According to MGGAC, a (11-20)-oriented surface of trigonal RbGeO6I in P312 (7.6 Å thin film) has a VBM depth below vacuum of 6.74 eV.
At the HSEsol level, a (010)-oriented surface of orthorhombic InMgLiO3 in Imm2 (4.3 Å thin film) shows a VBM depth below vacuum of 6.28 eV.
According to HSE, a (100)-oriented surface of orthorhombic Bi2CdBa2 in Cmc2_1 (7.5 Å thin film) has a VBM depth below vacuum of 3.78 eV.
According to GGA-PBEsol, a (001)-oriented surface of monoclinic FeSbTe in P2_1/c (17.6 Å thin film) has a VBM depth below vacuum of 4.67 eV.
According to GGA-PBEsol, the (010) surface of Cd3ZnSe3Te in Cm (8.6 Å film) has a VBM depth below vacuum of 5.66 eV.
At the rMGGAC level, a sheet of triclinic HgHI in P1 (thickness 1 layer) shows a VBM depth below vacuum of 6.38 eV.
At the GGA-PBEsol level, a (001) film of PtN2 (about 12 Å thick, with As for the outermost N) shows a VBM depth below vacuum of 4.52 eV.
According to r2SCAN+rVV10, a (11-20)-oriented surface of rhombohedral KN3 in R-3m (4.1 Å thin film) has a VBM depth below vacuum of 5.42 eV.
At the HSEsol level, the (10-10) surface of CdCo2F6 in P-31m (9.0 Å film) shows a VBM depth below vacuum of 7.20 eV.
At the GGA-PBEsol level, a neutral Mo vacancy in a sheet of CoTeMoO6 (36-atom cell) (remark: not the ground state; doubtful) shows a VBM depth below vacuum of 5.49 eV.
According to r²SCAN, a (11-20)-oriented surface of rhombohedral AlIn2ScN4 in R3m (6.3 Å thin film) has a VBM depth below vacuum of 4.63 eV.
According to HSE, a (001)-oriented surface of tetragonal CrBr2 in P4_2/mnm (9.4 Å thin film) has a VBM depth below vacuum of 6.26 eV.
According to GGA-PBEsol, a (001)-oriented surface of orthorhombic VCa3N3 in Cmcm (10.0 Å thin film) has a VBM depth below vacuum of 2.93 eV.
At the HSE level, the (010) surface of Co2V2O7 in C2/m (4.2 Å film) shows a VBM depth below vacuum of 6.92 eV.
At the LDA level, a (010)-oriented surface of monoclinic BiInS2 in C2/m (3.7 Å thin film) shows a VBM depth below vacuum of 5.40 eV.
At the r2SCAN+D3(BJ) level, a (11-20)-oriented surface of trigonal Cu2SrSe2 in P-3m1 (4.1 Å thin film) shows a VBM depth below vacuum of 3.84 eV.
According to r2SCAN+D3(BJ)-ATM+SOC, a (11-20)-oriented surface of rhombohedral ZrLa2CaO6 in R-3 (11.9 Å thin film) has a VBM depth below vacuum of 5.50 eV.
At the r²SCAN level, a (100)-oriented surface of tetragonal ZnHg2Te3 in I-4m2 (11.2 Å thin film) shows a VBM depth below vacuum of 5.11 eV.
At the r2SCAN+D3(BJ) level, a (010)-oriented surface of orthorhombic ZnCdMgSe3 in Imm2 (8.3 Å thin film) shows a VBM depth below vacuum of 6.09 eV.
At the GGA-PBEsol level, the (001) surface of Cd2SiO4 in Fddd (11.8 Å film) shows a VBM depth below vacuum of 6.83 eV.
According to EV93, a (11-20)-oriented surface of trigonal Zn3HgS3Te in P3m1 (6.0 Å thin film) has a VBM depth below vacuum of 5.31 eV.
At the LDA level, the (110) surface of Ba2HgAsBi in Cmc21 (9.2 Å film) shows a VBM depth below vacuum of 2.86 eV.
According to MS1, a sheet of monoclinic AsP in P2_1/m (thickness 1 layer) has a VBM depth below vacuum of 5.77 eV.
At the HSE level, a sheet of Si2Se in Cmcm (2 layers) shows a VBM depth below vacuum of 5.12 eV.